BaSr2AlO [P4/mmm] by r²SCAN+rVV10 -> calculated band gap 0.0 eV
CeIr2Si [I4_1/amd] by r²SCAN -> calculated band gap 0.0 eV
Sr3B2S6 [C2/c] by GW (G0W0 from r²SCAN) -> calculated band gap 4.2 eV
SrCaZn2Ga2 [P-3m1] by r²SCAN -> calculated band gap 0.0 eV